According to mBJ, HfSn3O8 (P2) (at 3 GPa) has a calculated direct band gap of 4.326 eV.

At the HSE06 level, Zr2TiS2Se4 (P3m1) shows a calculated direct band gap of 0.820 eV.

According to DSH, tetragonal Na4TeO5 (No. 79) has a calculated direct band gap of 6.186 eV.

At the HSE12 level, monoclinic XeC2O4F2 (No. 12) (-4.5% biaxial strain in (100), no Poisson relaxation) shows a calculated direct band gap of 5.290 eV.

At the GW (G₀W₀@r²SCAN) level, ilmenite-type ZnGeO3 shows a calculated direct band gap of 4.941 eV.

According to PBEsol+D3(BJ), monoclinic C10H8N2S2 (No. 14) (external pressure of 6 GPa) has a calculated direct band gap of 2.416 eV.

According to HSE06, monoclinic ordered Mg0.5Zn0.25Cd0.25Se0.25Te0.75 (No. 6) has a calculated direct band gap of 2.292 eV and an orientationally averaged effective hole mass (harmonic average) of 0.429 m_e.

At the r²SCAN+SOC level, tetragonal GaAgSe2 (No. 115) shows a calculated direct band gap of 0.260 eV. In the lab, GaAgSe2 (I-42d) shows a band gap of 1.83 eV (direct).